formula, symmetry, theory, min. optical phonon freq. at Γ (imag. as negative) [1/cm]
cubic CdZn3F8, Pm-3m, PET-MAD-S 1.6 (machine-learned potential), -204.3